Calculated properties

compound & case & functional & remark & result \\
\hline
the gas-phase protolysis Ti(CH3CH(CH3)O)4 + HCOOH → Ti(CH3CH(CH3)O)3(HCOO) + CH3CH(CH3)OH & - & ωB97M-V//ωB97X-D3(BJ) & this method missed its lab check on transition metals' reaction enthalpies & enthalpy of reaction at 298 K -6.8 kJ/mol; reaction Gibbs energy Δ$_{r}$G at 100 °C and 1 bar -13.9 kJ/mol; reaction Gibbs energy Δ$_{r}$G at 200 °C and 1 bar -16.4 kJ/mol; reaction Gibbs energy Δ$_{r}$G at 300 °C and 1 bar -19.1 kJ/mol; reaction Gibbs energy Δ$_{r}$G at 400 °C and 1 bar -21.9 kJ/mol \\
the gas-phase reaction Ru(C2H5)Cp(CO)2 + Si(OH)3(Si(OH)3) → Ru(Si(OH)3)(C2H5)(CO)2 + Si(OH)3(cyclo[CHCHCHCHCH]) & second reactant: a molecular model of an oxygen vacancy, which is an Si-Si bond; surface modeled: silica & PBE0-D3(BJ)//ωB97X-D3(BJ) (ωB97X-V for some structures) & not checked against measurements & enthalpy of reaction at 298 K 75.3 kJ/mol \\
gas-phase insertion reaction of SiF$_{2}$ with InF$_{3}$ giving In(SiF$_{3}$)F$_{2}$ & - & CCSD(T)//ωB97X-D3(BJ) & - & enthalpy of reaction at 298 K -279.4 kJ/mol \\
the gas-phase ligand exchange GaF3 + Si(CH3)3(N(CH3)2) → Ga(N(CH3)2)F2 + SiF(CH3)3 & - & PW6B95-D3(BJ)//ωB97X-D3(BJ) & not checked against measurements & enthalpy of reaction at 298 K -77.7 kJ/mol \\
the gas-phase ligand exchange BBr(CH3)2 + Al(CH3)3 → B(CH3)3 + Al(CH3)2Br & - & CCSD(T)//ωB97X-D3(BJ) & not checked against measurements & enthalpy of reaction at 298 K -83.7 kJ/mol \\
the gas-phase protolysis AlH(CH3)2 + PH3 → Al(CH3)2(PH2) + H2 & - & CCSD(T)//ωB97X-D3(BJ) & - & enthalpy of reaction at 298 K -37.4 kJ/mol \\
protonolysis reaction RhCl3(g) + CH3CH2OH(g) → Rh(CH3CH2O)Cl2(g) + HCl(g) & - & PBE0-D3(BJ)//ωB97X-D3(BJ) & the same calculation in ωB97M-V missed its lab check on transition metals' reaction enthalpies; a ground state's spin is unsure & enthalpy of reaction at 298 K 8.6 kJ/mol \\
the gas-phase ligand exchange WOF4 + Ga(CH3)3 → WO(CH3)F3 + Ga(CH3)2F & - & ωB97M-V//ωB97X-D3(BJ) & not checked against measurements & enthalpy of reaction at 298 K 4.5 kJ/mol; reaction Gibbs energy Δ$_{r}$G at 100 °C and 1 bar -2.4 kJ/mol; reaction Gibbs energy Δ$_{r}$G at 200 °C and 1 bar -4.7 kJ/mol; reaction Gibbs energy Δ$_{r}$G at 300 °C and 1 bar -7.1 kJ/mol; reaction Gibbs energy Δ$_{r}$G at 400 °C and 1 bar -9.5 kJ/mol \\
gas-phase conversion of W(CH$_{3}$O)F$_{5}$ to W(CH$_{3}$O)$_{2}$F$_{4}$ via protonolysis by CH$_{3}$OH with release of HF & - & PBE0-D3(BJ)//ωB97X-D3(BJ) & the same calculation in ωB97M-V missed its lab check on transition metals' reaction enthalpies & enthalpy of reaction at 298 K -8.2 kJ/mol \\
gas-phase conversion of Al(NH$_{2}$)$_{2}$Cl to Al(NH$_{2}$)$_{3}$ via protonolysis by NH$_{3}$ with release of HCl & - & CCSD(T)//ωB97X-D3(BJ) & - & enthalpy of reaction at 298 K 78.9 kJ/mol \\
Rh(CH$_{2}$CHCH$_{2}$)$_{3}$ + TiCl$_{4}$ → Rh(CH$_{2}$CHCH$_{2}$)$_{2}$Cl + Ti(CH$_{2}$CHCH$_{2}$)Cl$_{3}$ (gas-phase ligand exchange) & - & ωB97M-V//ωB97X-D3(BJ) & not checked against measurements & enthalpy of reaction at 298 K 78.6 kJ/mol; reaction Gibbs energy Δ$_{r}$G at 100 °C and 1 bar 61.6 kJ/mol; reaction Gibbs energy Δ$_{r}$G at 200 °C and 1 bar 57.9 kJ/mol; reaction Gibbs energy Δ$_{r}$G at 300 °C and 1 bar 54.3 kJ/mol; reaction Gibbs energy Δ$_{r}$G at 400 °C and 1 bar 50.9 kJ/mol \\
gas-phase insertion reaction of GeH$_{2}$ with RhH(CO)$_{4}$ giving Rh(GeH$_{3}$)(CO)$_{4}$ & - & ωB97M-V//ωB97X-D3(BJ) & this method missed its lab check on transition metals' reaction enthalpies & enthalpy of reaction at 298 K -201.0 kJ/mol; reaction Gibbs energy Δ$_{r}$G at 100 °C and 1 bar -140.2 kJ/mol; reaction Gibbs energy Δ$_{r}$G at 200 °C and 1 bar -123.2 kJ/mol; reaction Gibbs energy Δ$_{r}$G at 300 °C and 1 bar -106.2 kJ/mol; reaction Gibbs energy Δ$_{r}$G at 400 °C and 1 bar -89.2 kJ/mol \\
the gas-phase protolysis TiF2I2 + HF → TiF3I + HI & - & PW6B95-D3(BJ)//ωB97X-D3(BJ) & the same calculation in ωB97M-V missed its lab check on transition metals' reaction enthalpies & enthalpy of reaction at 298 K -33.1 kJ/mol \\
protonolysis reaction IrCl3(g) + N2H4(g) → Ir(NH2NH)Cl2(g) + HCl(g) & - & PBE0-D3(BJ)//ωB97X-D3(BJ) & the same calculation in ωB97M-V missed its lab check on transition metals' reaction enthalpies; strong spin-orbit coupling is left out & enthalpy of reaction at 298 K -68.7 kJ/mol \\
gas-phase silylation Rh(hfac)(CO)2 + SiH2Cl2 → Rh(SiHCl2)(CO)2 + Hhfac & Hhfac: hexafluoroacetylacetone (enol), hfac: hexafluoroacetylacetonate & PW6B95-D3(BJ)//ωB97X-D3(BJ) & not checked against measurements; an atom bridges the metal and another atom in the product & enthalpy of reaction at 298 K 88.6 kJ/mol \\
gas-phase reaction of Ir(Me-amd)(CO) with Si$_{2}$H$_{6}$ by oxidative addition to form Ir(Me-amd)(SiH$_{3}$)$_{2}$(CO) & Me-amd: N,N'-dimethylacetamidinate & PBE0-D3(BJ)//ωB97X-D3(BJ) & the same calculation in ωB97M-V missed its lab check on transition metals' reaction enthalpies & enthalpy of reaction at 298 K -286.7 kJ/mol \\